Calculated properties

Q: What does PBEsol give for a neutral Sb interstitial in cubic Zr3Ni3Sb4 (space group I-43d) (40-atom supercell, elemental reference states)?
A: The defect formation enthalpy ΔH_f is 4.48 eV.

Q: What does r2SCANh give for the (100) surface plane of tetragonal HfSi4C5 (space group I-4) (7.1 Å thick layer) (remark: doubtful: the step to a band edge, which was taken from another method's bands, may not hold here)?
A: The IP is 5.41 eV.